Computed values

According to r2SCAN, GdNiGe [No. 62] has a nearest neighbours (Ni–Ge) of 2.46 Å and a nearest neighbours (Gd–Ni) of 2.91 Å. At the r2SCAN level, Zr5Si2As [No. 140] shows a nearest neighbours (Si–Si) of 2.53 Å, a nearest neighbours (Zr–Si) of 2.74 Å and a nearest neighbours (Zr–As) of 2.91 Å.